crystal	case	functional	lattice constant a [Å]	mean distance to the nearest neighbour [Å]	height between the outermost atoms [Å]	shortest distance from Te to its first shell of neighbours [Å]	longest distance from Te to its first shell of neighbours [Å]
InTe	sheet	PBE	4.375	2.851	5.600	2.883	2.883